Task: estimate the MACE-MPA-0+D3(BJ) (machine-learned potential) result for RbK3Zn2Se4 (Cm).
Answer: mean atomic volume 29 Å³ per atom

Q: What does OFR2 give for CaYIr2Ga (Imm2)?
A: The mean atomic volume is 20 Å³ per atom.

Q: What does HSE give for GdGaO3 (C2/m)?
A: The mean atomic volume is 13 Å³ per atom.

Task: estimate the AM05 result for ZrTiCu4In2 (P4/mmm).
Answer: mean atomic volume 15 Å³ per atom